Simulation summary

- 4H-silicon carbide (space group P6₃mc), hafnium incorporated on the carbon sublattice, 4H polytype, hexagonal (h) C site, charge +2, Hf relaxed off the site, like an interstitial beside a vacancy, no free-carrier scattering, averaged over directions: HSE06 (partly with r²SCAN force constants) + T-matrix and Boltzmann transport (remark: the same calculation in r2SCAN missed its lab check on dopants that give free carriers; the defect's scattering is probably a little low; rough, as it's largely extrapolated to long waves; from a small supercell, whose images affect the defect strongly) κL at room temperature with 1 × 10²¹ defects/cm³ 30.0 W/m·K